Computed values

When a Zn atom (bonded to 5 O; 2.17 Å from the defect) at an O vacancy (charge +2; the missing O was bonded to 2 Ga and 1 Zn; nearest metals Ga at 2.0 Å, Zn at 2.2 Å, Ga at 2.2 Å, Ga at 2.9 Å and Ga at 2.9 Å) in In-Ga-Zn oxide (amorphous, 1:3:2 metal atomic ratio) is calculated with LAK on r2SCAN geometries (remark: such values missed their lab check; a learned potential made the glass), the ⁶⁷Zn NMR quadrupolar coupling parameter C_Q is -19.0 MHz.

When a Zn atom (bonded to 4 O; 3.94 Å from the defect) at interstitial H (charge -1; as H on metal; nearest metals Zn at 1.6 Å, Zn at 1.9 Å, In at 2.2 Å, Zn at 3.0 Å and Zn at 3.1 Å) in amorphous ternary oxide containing indium and zinc in a mole ratio of 1 to 3 is calculated with HSE06 on r2SCAN geometries (remark: such values missed their lab check; a learned potential made the glass; usually not the lowest form at this charge), the ⁶⁷Zn NMR quadrupolar coupling parameter C_Q is -17.3 MHz.

We ran HSE06 on r2SCAN geometries on a Zn atom (bonded to 4 O; 3.40 Å from the defect) at interstitial H (charge -1; as a hydroxyl; nearest metals Zn at 2.4 Å, Zn at 2.4 Å, Zn at 2.7 Å, Zn at 2.7 Å and Zn at 3.0 Å) in amorphous ternary oxide containing indium and zinc in a mole ratio of 1 to 5 (remark: such values missed their lab check; a learned potential made the glass; it may ionize in a larger cell; metals trap two of the electrons, and in HSE06 such forms are almost never as stable as charge +1; includes a lasting rearrangement of the glass) and found that its ⁶⁷Zn NMR quadrupolar coupling parameter C_Q is -12.9 MHz.

When a Zn atom (bonded to 3 O; to 4 O without the defect; 1.70 Å from the defect) at an O vacancy with one H 3.5 Å away (charge -1; as H on metal; the missing O was bonded to 3 In and 1 Zn; the metals nearest to the vacant site are Zn at 1.5 Å, Zn at 1.7 Å, Zn at 1.8 Å, Zn at 2.4 Å and Zn at 3.2 Å) in amorphous InGaZnO4 is calculated with HSE06 on r2SCAN geometries (remark: such values missed their lab check; a learned potential made the glass; metals trap two of the electrons, and in HSE06 such forms are almost never as stable as charge +1; includes a lasting rearrangement of the glass), the ⁶⁷Zn NMR quadrupolar coupling parameter C_Q is 16.8 MHz.

We ran r2SCAN on a Zn atom (bonded to 4 O; to 5 O without the defect; 3.23 Å from the defect) at interstitial H (charge -1; as a hydroxyl; nearest metals Zn at 2.4 Å, Zn at 2.7 Å, Zn at 2.7 Å, In at 2.8 Å and In at 2.9 Å) in amorphous ternary oxide containing indium and zinc in a mole ratio of 2 to 1 (remark: such values missed their lab check; a learned potential made the glass; it may ionize in a larger cell; metals trap two of the electrons, and in HSE06 such forms are almost never as stable as charge +1; includes a lasting rearrangement of the glass) and found that its ⁶⁷Zn NMR quadrupolar coupling parameter C_Q is -16.3 MHz and its quadrupolar asymmetry is 0.30.

When a Zn atom (bonded to 5 O; to 4 O without the defect; 2.40 Å from the defect) at interstitial H (charge -1; as a hydroxyl; nearest metals Zn at 2.4 Å, In at 2.6 Å, Ga at 2.6 Å, Ga at 2.6 Å and Zn at 2.7 Å) in In-Ga-Zn oxide (amorphous, 1:3:6 metal atomic ratio) is calculated with LAK on r2SCAN geometries (remark: such values missed their lab check; a learned potential made the glass; metals trap two of the electrons, and in HSE06 such forms are almost never as stable as charge +1), the ⁶⁷Zn NMR quadrupolar coupling parameter C_Q is -37.3 MHz.

We ran LAK on r2SCAN geometries on a Zn atom (bonded to 4 O; 3.13 Å from the defect) at an O vacancy (charge +2; the missing O was bonded to 3 In and 1 Zn; nearest metals Zn at 2.1 Å, In at 2.5 Å, In at 2.6 Å, In at 2.8 Å and Zn at 3.1 Å) in amorphous In-Ga-Zn oxide (In:Ga:Zn = 5:1:3) (remark: such values missed their lab check; a learned potential made the glass; includes a lasting rearrangement of the glass) and found that its ⁶⁷Zn NMR quadrupolar coupling parameter C_Q is -5.8 MHz.

We ran HSE06 on r2SCAN geometries on a Zn atom (bonded to 4 O; 3.44 Å from the defect) at an O vacancy with one H 2.6 Å away (charge -1; as H on metal; the missing O was bonded to 4 Zn; the metals nearest to the vacant site are Zn at 1.5 Å, Zn at 1.6 Å, Zn at 1.8 Å, Zn at 2.1 Å and Zn at 3.5 Å) in amorphous Ga-Zn oxide (Ga:Zn = 1:2) (remark: such values missed their lab check; a learned potential made the glass; metals trap two of the electrons, and in HSE06 such forms are almost never as stable as charge +1) and found that its ⁶⁷Zn NMR quadrupolar coupling parameter C_Q is -24.8 MHz.

When a Zn atom (with a share of the trapped electrons; neighbours O at 2.05, 2.13 and 2.17 Å; nearest metal Zn at 2.60 Å; 1.56 Å from the defect) at an O vacancy (charge 0; the missing O was bonded to 4 Zn; nearest metals Zn at 1.5 Å, Zn at 1.6 Å, Zn at 1.7 Å, Zn at 2.9 Å and Zn at 3.2 Å) in In-Ga-Zn oxide (amorphous, 5:1:6 metal atomic ratio) is calculated with LAK on r2SCAN geometries (remark: such values missed their lab check; a learned potential made the glass), the ⁶⁷Zn NMR quadrupolar coupling parameter C_Q is 20.5 MHz and the quadrupolar asymmetry is 0.31.

When a Zn atom (bonded to 4 O; 3.49 Å from the defect) at an O vacancy (charge +2; the missing O was bonded to 1 Ga and 3 Zn; nearest metals Ga at 2.2 Å, Zn at 2.7 Å, Zn at 2.8 Å, Zn at 2.8 Å and Zn at 3.1 Å) in amorphous ternary oxide containing gallium and zinc in a mole ratio of 1 to 1 is calculated with LAK on r2SCAN geometries (remark: such values missed their lab check; a learned potential made the glass; includes a lasting rearrangement of the glass), the ⁶⁷Zn NMR quadrupolar coupling parameter C_Q is 16.8 MHz.

We ran r2SCAN on a Zn atom (bonded to 4 O; 2.46 Å from the defect) at interstitial H (charge -1; as a hydroxyl; nearest metals Zn at 2.5 Å, Zn at 2.5 Å, In at 2.7 Å, Ga at 2.7 Å and Zn at 3.2 Å) in In-Ga-Zn oxide (amorphous, 2:1:3 metal atomic ratio) (remark: such values missed their lab check; a learned potential made the glass; it may ionize in a larger cell; metals trap two of the electrons, and in HSE06 such forms are almost never as stable as charge +1) and found that its ⁶⁷Zn NMR quadrupolar coupling parameter C_Q is 19.1 MHz and its quadrupolar asymmetry is 0.27.

We ran HSE06 on r2SCAN geometries on a Zn atom (bonded to 4 O; 2.68 Å from the defect) at an O vacancy (charge 0; the missing O was bonded to 2 Ga and 1 Zn; nearest metals Ga at 1.6 Å, Ga at 1.7 Å, Zn at 2.7 Å, Ga at 3.4 Å and Zn at 3.5 Å) in In-Ga-Zn oxide (amorphous, 2:3:1 metal atomic ratio) (remark: such values missed their lab check; a learned potential made the glass; the sign means little, as η is near 1) and found that its ⁶⁷Zn NMR quadrupolar coupling parameter C_Q is -22.4 MHz.

We ran r2SCAN on a Zn atom (bonded to 4 O at 1.93 to 2.15 Å) in In-Ga-Zn oxide (amorphous, 1:4:1 metal atomic ratio) (sample 3, generated by quenching, no defect introduced) (remark: such values missed their lab check; a learned potential made the glass) and found that its ⁶⁷Zn NMR quadrupolar coupling parameter C_Q is 29.9 MHz and its quadrupolar asymmetry is 0.50.

We ran HSE06 on r2SCAN geometries on a Zn atom (bonded to 4 O; 2.42 Å from the defect) at interstitial H (charge -1; as a hydroxyl; nearest metals Zn at 2.4 Å, Zn at 2.4 Å, Zn at 2.5 Å, Ga at 2.6 Å and Zn at 2.8 Å) in amorphous ternary oxide containing gallium and zinc in a mole ratio of 1 to 5 (remark: such values missed their lab check; a learned potential made the glass; metals trap two of the electrons, and in HSE06 such forms are almost never as stable as charge +1) and found that its ⁶⁷Zn NMR quadrupolar coupling parameter C_Q is 19.2 MHz.

We ran HSE06 on r2SCAN geometries on a Zn atom (bonded to 4 O; 3.98 Å from the defect) at interstitial H (charge -1; as a hydroxyl; nearest metals Ga at 2.4 Å, Zn at 2.5 Å, Ga at 2.7 Å, Zn at 2.8 Å and Ga at 2.9 Å) in amorphous ternary oxide containing gallium and zinc in a mole ratio of 2 to 1 (remark: such values missed their lab check; a learned potential made the glass; metals trap two of the electrons; includes a lasting rearrangement of the glass; the sign means little, as η is near 1) and found that its ⁶⁷Zn NMR quadrupolar coupling parameter C_Q is -15.7 MHz.

We ran LAK on r2SCAN geometries on a Zn atom (bonded to 4 O; 3.38 Å from the defect) at an O vacancy with one H 3.4 Å away (charge -1; as H on metal; the missing O was bonded to 1 Ga and 2 Zn; the metals nearest to the vacant site are Zn at 1.6 Å, Zn at 1.7 Å, Zn at 2.1 Å, Zn at 2.2 Å and Zn at 3.3 Å) in In-Ga-Zn oxide (amorphous, 1:1:4 metal atomic ratio) (remark: such values missed their lab check; a learned potential made the glass; it may ionize in a larger cell; metals trap two of the electrons, and in HSE06 such forms are almost never as stable as charge +1; includes a lasting rearrangement of the glass) and found that its ⁶⁷Zn NMR quadrupolar coupling parameter C_Q is 18.6 MHz.

We ran r2SCAN on a Zn atom (bonded to 4 O; 3.36 Å from the defect) at an O vacancy (charge 0; the missing O was bonded to 2 In and 1 Zn; nearest metals In at 1.6 Å, Zn at 1.6 Å, In at 2.1 Å, Zn at 2.9 Å and Zn at 3.2 Å) in amorphous In-Zn oxide (In:Zn = 1:2) (remark: such values missed their lab check; a learned potential made the glass) and found that its ⁶⁷Zn NMR quadrupolar coupling parameter C_Q is 20.2 MHz and its quadrupolar asymmetry is 0.28.